{"compound": "orthorhombic TiVSi₄", "space_group": "F222", "system": "at 1.5 GPa", "method": "DFT-PBEsol", "theoretical bandgap energy [eV]": 0.00}
{"compound": "hexagonal ordered YIn₀.₅Ga₀.₅O₃", "space_group": "P-6m2", "method": "HSEsol", "theoretical bandgap energy [eV]": 3.83}
{"compound": "cubic K₂SeBr₆", "space_group": "Fm-3m", "system": "+0.5% uniaxial strain along [110]", "method": "rSCAN", "theoretical bandgap energy [eV]": 1.84}
{"compound": "orthorhombic Ti₂RhGa", "space_group": "Pmmm", "method": "WC", "theoretical bandgap energy [eV]": 0.00}
{"compound": "trigonal ordered Si₀.₅Sn₀.₅", "space_group": "P3m1", "method": "DFT-PBEsol", "theoretical bandgap energy [eV]": 0.26}
{"compound": "tetragonal WNi", "space_group": "P4/mmm", "system": "+0.8% biaxial strain in the (001) plane", "method": "DFT-PBEsol", "theoretical bandgap energy [eV]": 0.00}
{"compound": "rhombohedral Ti₅CN₄", "space_group": "R-3m", "system": "on the lattice of Zr5CN4", "method": "DFT-PBEsol", "theoretical bandgap energy [eV]": 0.00}
{"compound": "α-MgCl2", "space_group": "R-3m", "system": "+2.4% biaxial strain in the (0001) plane", "method": "LDA (VWN)", "theoretical bandgap energy [eV]": 4.86, "observed": "unstrained MgCl2 (R-3m): band gap 9.2 eV"}
{"compound": "monoclinic GeSi₂N₄", "space_group": "Pm", "system": "+3% shear strain between [010] and [100]", "method": "HSE06@PBE", "theoretical bandgap energy [eV]": 5.01}
{"compound": "tetragonal ordered Hf₀.₂₅Zr₀.₇₅O₂", "space_group": "P-4m2", "system": "+1.5% biaxial strain in the (001) plane", "method": "rSCAN", "theoretical bandgap energy [eV]": 4.34}
{"compound": "rhombohedral ordered Ge₀.₂Si₀.₈", "space_group": "R-3m", "method": "GFN1-xTB (tight binding)", "theoretical bandgap energy [eV]": 0.49, "observed": "Ge0.2Si0.8 (alloy, amorphous): optical gap 1.62 eV (film, hydrogenated (a-Si1-xGex:H), glow discharge)"}
{"compound": "NaBiZr2O6", "space_group": "P4/mmm", "method": "hybrid DFT (HSE06)", "theoretical bandgap energy [eV]": 3.21}
{"compound": "Ni3Ag3Al2", "space_group": "R3m", "system": "at 20 GPa", "method": "optB88-vdW", "theoretical bandgap energy [eV]": 0.00}
{"compound": "ordered W₀.₅Mo₀.₅Se₂", "system": "two-dimensional structure, -1% biaxial strain in its plane", "method": "hybrid DFT (HSE06)", "theoretical bandgap energy [eV]": 2.05}
{"compound": "InGa5N6", "space_group": "Cm", "system": "-0.5% biaxial strain in the (001) plane", "method": "PBEsol+D3(BJ)", "theoretical bandgap energy [eV]": 1.27}
{"compound": "WS2", "space_group": "P21/c", "system": "-2% uniaxial strain along [001]", "method": "AM05", "theoretical bandgap energy [eV]": 0.00, "observed": "unstrained WS2 (P63/mmc): band gap 1.35 eV (indirect)"}